DFT results

[PBE] cubic Cd2 Pt1 in Fm-3m, cubic: density of states within about 0.2 eV of the Fermi level = 0.314 states/eV per atom, mean Fermi velocity = 10.57 10⁵ m/s, shear modulus (Hill average) = 15.13 GPa, Young's modulus (Hill average) = 42.75 GPa, elastic constant C11 = 100.9 GPa, elastic constant C12 = 71.54 GPa
[PBEsol] trigonal Hg1 S2 Te1 Zn2 in P3m1, trigonal: elastic constant C44 = 11.67 GPa, Poisson's ratio (Hill average) = 0.372, longitudinal speed of sound in a polycrystal = 3.622 km/s, transverse speed of sound in a polycrystal = 1.637 km/s, elastic Debye temperature = 191.1 K